Simulation summary

## Ga2AuHf (P4/mmm, No. 123)
r2SCAN meta-GGA results
absorption of a small sphere in water (400 to 700 nm): 12 μm²/μm³
absorption of a small sphere in water (700 to 1350 nm): 5.7 μm²/μm³

## Mg5Ir2AgIn2 (P4/mbm)
r2SCAN meta-GGA results
absorption of a small sphere in water (400 to 700 nm): 18 μm²/μm³
absorption of a small sphere in water (700 to 1350 nm): 4.0 μm²/μm³

## chromium phosphide (P-6m2, No. 187)
r2SCAN meta-GGA results
absorption of a small sphere in water (400 to 700 nm): 13 μm²/μm³
absorption of a small sphere in water (700 to 1350 nm): 4.4 μm²/μm³

## InV4C3 (P63/mmc, No. 194)
r2SCAN meta-GGA results
absorption of a small sphere in water (400 to 700 nm): 12 μm²/μm³
absorption of a small sphere in water (700 to 1350 nm): 3.1 μm²/μm³

## Ir3Rh (I4/mmm, No. 139)
r2SCAN meta-GGA results
absorption of a small sphere in water (400 to 700 nm): 6.6 μm²/μm³
absorption of a small sphere in water (700 to 1350 nm): 1.8 μm²/μm³

## Sn3AgPd4Ba2 (P-4m2, No. 115)
r2SCAN meta-GGA results
absorption of a small sphere in water (400 to 700 nm): 31 μm²/μm³
absorption of a small sphere in water (700 to 1350 nm): 7.0 μm²/μm³

## Y4PSeS2 (P2/m, No. 10)
r2SCAN meta-GGA results
absorption of a small sphere in water (400 to 700 nm): 36 μm²/μm³
absorption of a small sphere in water (700 to 1350 nm): 8.3 μm²/μm³

## IrLaSbO (P4/nmm, No. 129)
r2SCAN meta-GGA results
absorption of a small sphere in water (400 to 700 nm): 13 μm²/μm³
absorption of a small sphere in water (700 to 1350 nm): 5.5 μm²/μm³

## Ga5InMg8 (I-4, No. 82)
r2SCAN meta-GGA results
absorption of a small sphere in water (400 to 700 nm): 7.2 μm²/μm³
absorption of a small sphere in water (700 to 1350 nm): 1.7 μm²/μm³

## GaHf2N (R3m, No. 160)
r2SCAN meta-GGA results
absorption of a small sphere in water (400 to 700 nm): 14 μm²/μm³
absorption of a small sphere in water (700 to 1350 nm): 5.4 μm²/μm³

## NiFe3B2 (Fmm2, No. 42)
r2SCAN meta-GGA results
absorption of a small sphere in water (400 to 700 nm): 13 μm²/μm³
absorption of a small sphere in water (700 to 1350 nm): 4.9 μm²/μm³

## AgRhCa2 (P4/mmm, No. 123)
r2SCAN meta-GGA results
absorption of a small sphere in water (400 to 700 nm): 35 μm²/μm³
absorption of a small sphere in water (700 to 1350 nm): 3.8 μm²/μm³

## SnZnMg4 (R-3m, No. 166)
r2SCAN meta-GGA results
absorption of a small sphere in water (400 to 700 nm): 9.8 μm²/μm³
absorption of a small sphere in water (700 to 1350 nm): 12 μm²/μm³

## ZnAu6Ca (P4/mmm, No. 123)
r2SCAN meta-GGA results
absorption of a small sphere in water (400 to 700 nm): 27 μm²/μm³
absorption of a small sphere in water (700 to 1350 nm): 3.9 μm²/μm³

## Al2Cu3Ca (Cmcm, No. 63)
r2SCAN meta-GGA results
absorption of a small sphere in water (400 to 700 nm): 20 μm²/μm³
absorption of a small sphere in water (700 to 1350 nm): 5.0 μm²/μm³

## AuPdMg2 (P4/mmm, No. 123)
r2SCAN meta-GGA results
absorption of a small sphere in water (400 to 700 nm): 24 μm²/μm³
absorption of a small sphere in water (700 to 1350 nm): 1.9 μm²/μm³